DFT results

| Crystal | Case | Method | Remark | gas-referenced peak energy of the proposed pathway relative to that on the bare surface [eV] |
|---|---|---|---|---|
| the reaction TaBr5* → TaBr4* + Br* on Al-terminated Al3Ta(110) precovered with 7.2 CH3 per nm² | 1.4 nm² cell | RPBE//rev-vdW-DF2 | the layer has a lower arrangement that the search missed; the layer rearranges into a lower form than its reference; no saddle was found on the path; it binds differently on the clean surface | 2.20 |